Computed values

formula & symmetry & system & theory & formation energy per atom [eV/atom] \\
\hline
CaAu$_{4}$In$_{2}$ & Fmmm, orthorhombic & - & r²SCAN & -0.4 \\
Sb2Te2Se & R-3m & - & r2SCAN+rVV10 & -0.2 \\
CsCdI$_{3}$ (cesium cadmium triiodide) & P-1, triclinic & - & HSE & -1.1 \\
RbLiBe2Cl6 & P1 & - & GGA-PBE & -1.7 \\
Ag$_{17}$Te$_{2}$ & P-1, triclinic & NSP calculation & r2SCAN+rVV10 & 0.0 \\
LiZnFeF$_{6}$ & P-42$_{1}$m, tetragonal & - & r2SCAN+U & -2.7 \\
Mn2Fe2SiP & P-6 & - & r²SCAN & -0.5 \\
SiH$_{4}$ (silane) & I-42m, tetragonal & - & r2SCAN+D3 & 0.0 \\